Formula	Case	Theory	Remark	Zn 2p3/2 core-level shift with respect to the substrate line [eV]	Initial-state contribution to the Zn 2p3/2 core-level shift relative to the substrate peak [eV]	Relaxation contribution to the Zn 2p3/2 chemical shift with respect to the substrate peak [eV]
fluorinated ZnO(10$\bar{1}$0) surface of wurtzite, 11.9 F per nm²	surface Zn atom (bonded to 2 O and 3 F; 2.5 Å below the adsorbate-free surface's top heavy atom) beside reacted InMe3 (split into C2H6In (on F and O) and CH3 (on Zn)), coverage 0.75 per nm²	r²SCAN ΔSCF on r²SCAN+rVV10 geometries	its lab check passed, but had no case like this; the surface is metastable, as it has a lower form; other products may be lower	0.53	-0.05	0.58